Compound & Symmetry & Method & Remark & Excess enthalpy over a mechanical mixture of I4/m Cs₂AgPbCl₆ and I4/m Cs₂AgPbBr₆ [meV per atom] \\
\hline
Ag1 Br3 Cl3 Cs2 Pb1 & Fmm2 & vdW-DF3-opt1 & doubtful: the cell and its end members may not have kept one structure & 4.462 \\